First-principles data

* Zn8Ni4La [C2/m], Mg_Zn (10-fold site), 1-in-16 replacement: r2SCAN+SOC near-Fermi-level density of states (DOS, window half-width ≈ 0.4 eV) 0.540 states/eV per atom